First-principles data

Compound & Space group & System & Method & Remark & ⁹¹Zr anisotropic hyperfine coupling constant b (A∥ = a + 2b) [MHz] \\
\hline
monoclinic ZrO$_2$ & - & N incorporated on the O sublattice paired with C incorporated on the O sublattice, charge 0, spin 1/2, on the O site with 4 Zr at a mean 2.21 Å and the O site with 3 Zr at a mean 2.09 Å, about C1 symmetry, nucleus: Zr with 6 O at 2.08 to 2.21 Å and 1 C at 2.46 Å, 3.04 Å from the atom with the most spin & r²SCAN on HSE06 geometries & this charge is never the stable one; the isotropic part lacks core polarization; in a test radical the isotropic part was over 25% off the all-electron value & -10.0 \\
HfZrO$_4$ & Pc & Ag incorporated on the Hf sublattice, polar orthorhombic phase, Hf and Zr in alternate (001) planes, charge 0, spin 1/2, about C1 symmetry, nucleus: Zr with 7 O at 2.02 to 2.27 Å, 2.1 Å from the atom with the most spin & r²SCAN on HSE06 geometries & hardly checked against measurements for such a metal; the isotropic part lacks core polarization; in a test radical the isotropic part was over 25% off the all-electron value & -0.32 \\